## cubic perovskite CsMgCl3 [#221]
r²SCAN results
formation energy: -2.2 eV/atom

## rhombohedral NaSbSSe [#160]
GGA-PBEsol results
elastic Debye temperature: 244.2 K